| crystal | symmetry | theory | formation energy from the elements [eV per atom] |
|---|---|---|---|
| orthorhombic PbGe3O8 | Cmmm, No. 65 | PBEsol | -1.47 |